Calculated properties

Task: estimate the DFT (r2SCAN) result for FeAl3 (space group P6_3/mmc, No. 194).
Answer: formation enthalpy -0.20 eV atom⁻¹
In experiments on FeAl3 (C2/m), the formation enthalpy is -112 kJ/mol.

Task: estimate the DFT (r2SCAN) result for TcMnSn4 (space group I422, No. 97).
Answer: formation enthalpy -0.03 eV atom⁻¹

Task: estimate the DFT (r2SCAN) result for Ba4Fe3SnO12 (space group Im-3, No. 204).
Answer: formation enthalpy -2.25 eV atom⁻¹

Task: estimate the DFT (r2SCAN) result for TlCr3S5 (space group C2/m).
Answer: formation enthalpy -0.99 eV atom⁻¹

Q: What does r2SCAN+U give for NaCrF3 (space group Pnma)?
A: The formation enthalpy is -2.81 eV atom⁻¹.

Q: What does DFT (PBE) give for ZrTiGa (space group P6_3/mmc, No. 194)?
A: The formation enthalpy is -0.38 eV atom⁻¹.

Task: estimate the DFT (PBE) result for Na2CoO3 (space group Cmc2_1, No. 36).
Answer: formation enthalpy -1.26 eV atom⁻¹

Task: estimate the DFT (r2SCAN) result for Ba2YGaTe5 (space group Cmc2_1, No. 36).
Answer: formation enthalpy -1.55 eV atom⁻¹

Task: estimate the DFT (r2SCAN) result for KLuF4 (space group Cmcm, No. 63).
Answer: formation enthalpy -3.90 eV atom⁻¹

Q: What does DFT (r2SCAN) give for LiMo2S4F (space group R-3m, No. 166)?
A: The formation enthalpy is -1.50 eV atom⁻¹.

Q: What does DFT (PBE) give for HoNiC2 (space group Amm2, No. 38)?
A: The formation enthalpy is -0.35 eV atom⁻¹.

Q: What does DFT (r2SCAN) give for TaMo2N2 (space group P6_3/mmc, No. 194)?
A: The formation enthalpy is -0.72 eV atom⁻¹.

Task: estimate the r2SCAN+rVV10 result for AgAuSe3 (space group P2_1/m, No. 11).
Answer: formation enthalpy 0.01 eV atom⁻¹

Task: estimate the r2SCAN+U result for Li5Mn3F12 (space group P1, No. 1).
Answer: formation enthalpy -3.02 eV atom⁻¹

Task: estimate the DFT (r2SCAN) result for BaLaCo2O5 (space group P4/mmm, No. 123).
Answer: formation enthalpy -2.31 eV atom⁻¹

Q: What does DFT (r2SCAN) give for Li3Ni2GaGe2 (space group R3m, No. 160)?
A: The formation enthalpy is -0.35 eV atom⁻¹.

Q: What does DFT (r2SCAN) give for Bi2CoTcO6 (space group P21/c)?
A: The formation enthalpy is -1.35 eV atom⁻¹.

Task: estimate the DFT (PBE) result for L21 Ru2ZrSn.
Answer: formation enthalpy -0.57 eV atom⁻¹

Q: What does DFT (PBE) give for CsSmGeS4 (space group P21)?
A: The formation enthalpy is -1.30 eV atom⁻¹.

Q: What does DFT (r2SCAN) give for AlNb3O6 (space group P6_3/mcm, No. 193)?
A: The formation enthalpy is -2.71 eV atom⁻¹.

Q: What does r2SCAN+rVV10 give for LiSr2AuP2 (space group P-6m2, No. 187)?
A: The formation enthalpy is -1.05 eV atom⁻¹.

Task: estimate the PBE0 result for LiHfON (space group I4_1md, No. 109).
Answer: formation enthalpy -2.25 eV atom⁻¹

Q: What does r2SCAN+rVV10 give for (NH4)2(Br3)Br (space group P-42m, No. 111)?
A: The formation enthalpy is -0.50 eV atom⁻¹.

Task: estimate the DFT (r2SCAN) result for Li4GeO4 (space group P-1, No. 2).
Answer: formation enthalpy -2.12 eV atom⁻¹

Q: What does DFT (r2SCAN) give for Sr2SiP4 (space group I-42d, No. 122)?
A: The formation enthalpy is -0.90 eV atom⁻¹.

Task: estimate the DFT (r2SCAN) result for VFe2Be (space group Fm-3m, No. 225).
Answer: formation enthalpy -0.04 eV atom⁻¹

Q: What does DFT (PBE) give for Cs6NaBiTe (space group P-6, No. 174)?
A: The formation enthalpy is -0.48 eV atom⁻¹.

Q: What does DFT (PBE) give for NaGaTe2 (space group I4/mcm, No. 140)?
A: The formation enthalpy is -0.59 eV atom⁻¹.

Q: What does r2SCAN+rVV10 give for Cs5SbS4 (space group Cm, No. 8)?
A: The formation enthalpy is -1.07 eV atom⁻¹.

Task: estimate the DFT (r2SCAN) result for SnGe2As2 (space group P-3m1, No. 164).
Answer: formation enthalpy -0.01 eV atom⁻¹

Q: What does DFT (r2SCAN) give for CdVO3 (space group Pnma, No. 62)?
A: The formation enthalpy is -2.13 eV atom⁻¹.

Task: estimate the DFT (r2SCAN) result for Zr2BeB3 (space group Pmma) (no spin).
Answer: formation enthalpy -0.84 eV atom⁻¹